clean nickel (111) surface, ordered monolayer of the sulfonic acid C6H6O3S (R-SO3H → RSO3* + ½ H2, R = phenyl), packing density 3.21 molecules/nm², 1 per supercell | optB88-vdW on rev-vdW-DF2 geometries (remark: not checked against measurements) | reaction energy per molecule relative to the uncoated surface and gas-phase molecules (negative = favorable): -1.64 eV